DFT results

isotropic Eliashberg theory in PBEsol gives half-Heusler MgPtSb (F-43m) a superconducting Tc within the isotropic approximation to Eliashberg theory of 0.2 K.